Calculated properties

compound; symmetry; method; states at Fermi level with spin-orbit coupling [per eV per atom]
Ba2SrBiO6; P21/c; r2SCAN; 0.44